First-principles data

- HgCs2O2 in I4/mmm: r²SCAN+rVV10 shifted to the HSE06 gap absorption threshold for vertical transitions at α = 1 μm⁻¹ 3.77 eV, calculated onset–gap separation (E_onset − E_gap) 0.33 eV, absorption threshold for vertical transitions at α = 10 μm⁻¹ 4.09 eV, direct optical absorption coefficient α at λ = 589 nm 0.00 per μm, ideal solar conversion efficiency of a 0.5 micron thick PV cell without phonon-assisted absorption 0.3 %
- Pd4Sr2Sb3As in P-4m2: r2SCAN ΔH_f -0.83 eV per atom
- LaRbSiSe4 in P21: r²SCAN+rVV10 electron effective mass for density of states calculations 2.2 mₑ, N_C (300 K) 8.4e+19 cm⁻³, energy of the next conduction band above the lowest one 0.28 eV, m_h* 0.73 mₑ, valence-band density-of-states effective mass 2.0 mₑ, effective density of states for holes at room temperature 7.2e+19 cm⁻³
- TiC2N6H12F6 in C2/m: r²SCAN+rVV10 electron effective mass for density of states calculations 45 mₑ, N_C (300 K) 7.6e+21 cm⁻³, energy of the next conduction band above the lowest one 0.00 eV, m_h* 2.5 mₑ, valence-band density-of-states effective mass 4.4 mₑ, effective density of states for holes at room temperature 2.3e+20 cm⁻³